## RbLiSe [P4/nmm], -1.2% uniaxial strain along [100]
rev-vdW-DF2 results
minimum optical phonon frequency ω_min at the Γ point (imaginary modes negative): 65.22 cm⁻¹